DFT results

orthorhombic Mg<sub>2</sub>PbO<sub>4</sub> [Pmma] was studied in HSE06 hybrid DFT, where its theoretical least direct gap equals 1.74 eV.
Within HSE06 hybrid DFT, monoclinic NbTa<sub>2</sub>O<sub>8</sub> [C2] is found to have a theoretical least direct gap of 4.29 eV.
Within r²SCAN+U, rhombohedral Sc<sub>2</sub>NiO<sub>4</sub> [R-3m] is found to have a theoretical least direct gap of 3.69 eV.
orthorhombic Cr<sub>3</sub>KCs<sub>2</sub>H<sub>12</sub> [Pmna] was studied in r²SCANh, where its theoretical least direct gap equals 2.95 eV, its density equals 3.14 g/cm³ and its energy above competing phases equals 25 meV/atom.
Within HSE06 hybrid DFT, monoclinic CsPN<sub>2</sub> [C2/c] is found to have a theoretical least direct gap of 4.60 eV, a density of 3.96 g/cm³ and an energy above competing phases of -18 meV/atom.
trigonal Bi<sub>2</sub>Se<sub>5</sub> [P-3] was studied in HSE06 hybrid DFT, where its theoretical least direct gap equals 1.02 eV.
orthorhombic MnNdAsTe [Pmmn] was studied in HSE06 hybrid DFT (remark: 4f levels left out), where its theoretical least direct gap equals 0.62 eV and its theoretical band gap with spin-orbit coupling equals 0.47 eV.
Within HSE06 hybrid DFT, tetragonal AlCuTe<sub>2</sub> [I-42d] is found to have a theoretical least direct gap of 2.20 eV. Measurements on AlCuTe2 (I-42d) find a band gap of 2.06 eV (chalcopyrite, 300 K).
trigonal HgAsO<sub>3</sub> [P-31m] was studied in HSE06 hybrid DFT, where its theoretical least direct gap equals 2.92 eV.
Within HSE06 hybrid DFT, trigonal MoSnPbO<sub>6</sub> [P3] is found to have a theoretical least direct gap of 2.59 eV.
Within r2SCAN meta-GGA, orthorhombic Sc<sub>2</sub>Mg<sub>2</sub>O<sub>5</sub> [Cmcm] is found to have a theoretical least direct gap of 4.23 eV.
triclinic RuBi<sub>2</sub>O<sub>6</sub> [P-1] was studied in HSE06 hybrid DFT, where its theoretical least direct gap equals 1.77 eV.